Calculated properties

r2SCAN+rVV10 predicts that ScSnSbTe4 in R3m has a lowest Γ-point phonon frequency excluding acoustic modes (imaginary reported as negative) of 33.53 cm^-1. MACE-MPA-0+D3(BJ) (machine-learned potential) predicts that Ba3TiSe5 in I4/mcm, tetragonal (at the lattice parameters of Ba3SiSe5) has a lowest Γ-point phonon frequency excluding acoustic modes (imaginary reported as negative) of 43.41 cm^-1.